formula, symmetry, functional, centroid of the Y-projected phonon DOS [cm⁻¹], centroid of the Mn-projected phonon DOS [cm⁻¹], centroid of the Ge-projected phonon DOS [cm⁻¹]
tetragonal YMn2Ge2, I4/mmm, r2SCAN meta-GGA, 118, 185, 171